DFT results

r²SCAN predicts that an O vacancy near the interface of SiO2 on Si3N4 (model 2) (3.2 Å into the amorphous SiO2 from interface 1, at a site bonded to 2 Si) (remark: one site in one model; a metastable level in HSE06; the same calculation in HSE06 missed its lab check) has a +2/+1 trap level above the valence band edge of amorphous Si3N4 of 0.10 eV.